First-principles data

* sodalite-type Ca₄Al₆O₁₃, temperature: 300, carriers: electrons, doping: 19: r²SCAN longitudinal modulus used as AMSET input 148 GPa
* ZnInGaO₄ (C2/m), temperature: 300, carriers: electrons, doping: 19: r²SCAN longitudinal modulus used as AMSET input 260 GPa